Simulation summary

At the r2SCAN meta-GGA level, Ni2CoB3 (#38) shows a density of states within about 0.4 eV of the Fermi level of 0.374 states/eV per atom.